Simulation summary

Al in #225, boron interstitial at an intrinsic-type stacking fault with (111) fault plane
functional: r2SCAN (VASP)
net atomic charge of B from Bader analysis, lowest-energy site in the fault: -3.5 e
distance from B to its nearest Al neighbour at the most energetically favourable site in the fault: 2.119 angstrom
boron Bader net charge away from the fault (bulk-like site): -3.6 e
smallest boron–aluminum separation well away from the fault: 2.124 angstrom
relaxation volume at a bulk-like site far from the fault plane: 10.4 Å3

AlN, B_Al–Si_Al center, charge +1, atom: B with 3 N at 1.55 Å, part of the defect
functional: r2SCAN
B Bader charge q (ground state): 2.15 e

ScAl3 in #221, V_Al–B complex, B next to 4 Al and 4 Sc
functional: r2SCAN
QTAIM atomic charge q(B): -2.28 e
Bader atomic volume of boron: 21.7 Å3

BN in F-43m, vacancy of N next to interstitial H, charge 0, atom: B with 1 H at 1.11 Å and 3 N at 1.54 Å, 1.1 Å from the defect
functional: r2SCAN
B Bader charge q (ground state): 2.05 e
Bader charge difference Δq of B (defective minus pristine crystal): -0.14 e

AlNi3 in #221, point defect B_i, most stable site, B next to 6 Ni
functional: r2SCAN
remark: run without spin, though r2SCAN would give the crystal moments
QTAIM atomic charge q(B): -0.12 e
Bader atomic volume of boron: 6.1 Å3

pristine (010) facet of Pnma NiSi (smallest lattice constant b), B atom (in BF2; bonded to 2 F, and to Si of the surface) of reacted BF3 (split into BF2 (on Si) and F (on Si)), coverage 0.89 per nm²
functional: r2SCAN on r2SCAN+rVV10 geometries
remark: the thin slab distorts; the surface is metastable, as it has a lower form; other products may be lower
ground-state QTAIM charge of B: 1.11 e
atoms-in-molecules (AIM) charge on B with the core vacancy present and its charge counted: 0.76 e
Bader electrons gained by the adsorbate upon core-hole creation (overestimates the charge transfer): 0.98

Ag in Fm-3m, interstitial B at the intrinsic stacking fault on (111)
functional: r2SCAN (VASP)
net atomic charge of B from Bader analysis, lowest-energy site in the fault: 0.0 e
distance from B to its nearest Ag neighbour at the most energetically favourable site in the fault: 2.182 angstrom
boron Bader net charge away from the fault (bulk-like site): 0.0 e
smallest boron–silver separation well away from the fault: 2.181 angstrom
relaxation volume at a bulk-like site far from the fault plane: 11.1 Å3

B on Ti's site in amorphous TiN, mean over sites
functional: r2SCAN
remark: a learned potential made the glass
Bader effective charge of B, positive for electron loss: 1.92 e
V_Bader(B): 3.2 Å3
magnetic moment of B: 0.0 μ_B
shortest interatomic distance from B: 1.48 angstrom

bare (110)-oriented molybdenum surface, B atom (in BCl2; bonded to 2 Cl, and to 3 Mo of the surface) of the adsorbed product of the step BCl3 → BCl2* + Cl*, coverage 0.89 per nm²
functional: r2SCAN on r2SCAN+rVV10 geometries
remark: the product may have lower forms
ground-state QTAIM charge of B: 0.49 e
atoms-in-molecules (AIM) charge on B with the core vacancy present and its charge counted: -0.43 e
Bader electrons gained by the adsorbate upon core-hole creation (overestimates the charge transfer): 1.18

Al2Cu in #140, migration of the B interstitial, at the highest saddle for diffusion in three dimensions, B next to 2 Al and 2 Cu
functional: r2SCAN
QTAIM atomic charge q(B): -1.51 e
Bader atomic volume of boron: 14.6 Å3

a-InGaZnO4 with OH coverage of 6.9 nm⁻², B atom (in B2H5; bonded to 4 H and B) of reacted B2H6 (split into B2H5 (on O) and H (on Ga)), coverage 0.86 per nm²
functional: r2SCAN on r2SCAN+rVV10 geometries
remark: one small patch, and a learned potential made the glass; the surface is metastable, as it has a lower form; other products may be lower
ground-state QTAIM charge of B: 1.79 e
atoms-in-molecules (AIM) charge on B with the core vacancy present and its charge counted: -0.12 e
Bader electrons gained by the adsorbate upon core-hole creation (overestimates the charge transfer): 0.19

Al2O3(0001) (α phase, clean surface), B atom (in BCl2; bonded to 2 Cl, and to 2 O of the surface) of reacted BCl3 (split into BCl2 (on Al and O) and Cl (on Al)), coverage 0.73 per nm²
functional: r2SCAN on r2SCAN+rVV10 geometries
remark: other products may be lower
ground-state QTAIM charge of B: 2.20 e
atoms-in-molecules (AIM) charge on B with the core vacancy present and its charge counted: 1.42 e
Bader electrons gained by the adsorbate upon core-hole creation (overestimates the charge transfer): 0.81

bare NiAl(110), B atom (in B2H5; bonded to 3 H and B, and to Ni and Al of the surface) of reacted B2H6 (split into B2H5 (on Al and Ni) and H (on Ni)), coverage 1.08 per nm²
functional: r2SCAN on r2SCAN+rVV10 geometries
remark: other products may be lower
ground-state QTAIM charge of B: 1.13 e
atoms-in-molecules (AIM) charge on B with the core vacancy present and its charge counted: -0.62 e
Bader electrons gained by the adsorbate upon core-hole creation (overestimates the charge transfer): 0.89

Nb in #229, boron interstitial at a coherent twin boundary (CTB) lying on (112), after sliding sideways from the ideal structure
functional: r2SCAN
net atomic charge of B from Bader analysis, lowest-energy site in the fault: -1.54 e
distance between boron and its closest atom at the energetically most favorable site in the fault: 2.117 angstrom
boron Bader net charge away from the fault (bulk-like site): -1.57 e
B nearest-neighbour distance far from the fault plane: 2.104 angstrom
relaxation volume at a bulk-like site far from the fault plane: 10.8 Å3

AlTi in #123, V_Ti–B complex, B next to 4 Ti and 8 Al
functional: r2SCAN
remark: run without spin, though r2SCAN would give the crystal moments
QTAIM atomic charge q(B): -1.30 e
Bader atomic volume of boron: 16.0 Å3

p(2×2) asymmetric-dimer reconstruction of clean Si(100), B atom (in B2H6; bonded to 3 H, and to Si of the surface) of reacted B2H6 (rearranged), coverage 0.85 per nm²
functional: r2SCAN on r2SCAN+rVV10 geometries
remark: other products may be lower
ground-state QTAIM charge of B: 0.98 e
atoms-in-molecules (AIM) charge on B with the core vacancy present and its charge counted: -0.57 e
Bader electrons gained by the adsorbate upon core-hole creation (overestimates the charge transfer): 0.69